Within SCAN, orthorhombic MnFe<sub>2</sub> intermetallic in Fmmm, No. 69 (remark: doubtful: it includes the strain energy of another functional's geometry) is found to have a formation enthalpy of 0.14 eV atom⁻¹.
tetragonal LiPdCu<sub>6</sub> intermetallic in P4/mmm, No. 123 (superlattice with a 1 + 1 repeat) was studied in MACE-MPA-0 (machine-learned potential), where its volume equals 12.6 Å³/atom.
tetragonal Mg<sub>2</sub>TaPt<sub>3</sub> intermetallic in P4/mmm, No. 123 was studied in HSE06, where its volume equals 15.7 Å³/atom.
Mg2ZnCdSSe3 in Cm (1 + 1 superlattice) was studied in HSE06, where its mean nearest-neighbour (NN) distance of cadmium for a coordination number of 4 equals 2.628 Å and its mean nearest-neighbour (NN) distance of zinc for a coordination number of 4 equals 2.466 Å.
LaYAs2Te2 in Pmc21 (1 + 1 superlattice) was studied in PET-MAD-S 1.6 (machine-learned potential), where its formation enthalpy equals -1.41 eV atom⁻¹.
tetragonal Co<sub>4</sub>Ag<sub>2</sub>AlSn intermetallic in P4/mmm, No. 123 (superlattice with a 1 + 1 repeat) was studied in PBEsol, where its volumetric mass density equals 9.342 g cm⁻³, its mean NN distance equals 2.560 Å, its lattice constant a equals 4.164 Å, its c equals 6.123 Å, its mean nearest-neighbour (NN) distance of aluminum for a coordination number of 12 equals 2.672 Å and its mean nearest-neighbour (NN) distance of tin for a coordination number of 12 equals 2.738 Å.
trigonal cesium potassium barium antimonide CsKBa<sub>2</sub>Sb<sub>2</sub> in P-3m1, No. 164 (superlattice with a 1 + 1 repeat) was studied in HSEsol, where its shear sound speed (polycrystalline) equals 1.793 km s⁻¹ and its Debye temperature derived from elastic moduli equals 174.3 K.
Within r²SCAN+D3(BJ), a two-dimensional structure of indium gallium selenide InGaSe<sub>2</sub> (bilayer, 0° twist, Se atop Se) (remark: doubtful) is found to have an electron affinity χ of 4.07 eV.
Within vdW-DF2, trigonal sodium scandium sulfide NaScS<sub>2</sub> in P3m1, No. 156 is found to have a volume of 21.3 Å³/atom.
Within r2SCAN, tetragonal LaYCd<sub>6</sub> intermetallic in P4/mmm, No. 123 (superlattice with a 3 + 3 repeat) (remark: doubtful: the k-mesh, or the interpolation on it, may be too coarse) is found to have a mean density of states in a window of roughly ±0.4 eV centred on E<sub>F</sub> of 0.348 states/eV per atom.
tetragonal SrZnIn<sub>2</sub>Sn intermetallic in I4mm, No. 107 was studied in HSE06, where its computed E<sub>g</sub> equals 0.00 eV.
Within PET-OMat-S+D3(BJ) (machine-learned potential), monoclinic Ge1 O4 Si1 in P2<sub>1</sub>, No. 4 (superlattice with a 4 + 4 repeat) is found to have a volume of 14.2 Å³/atom.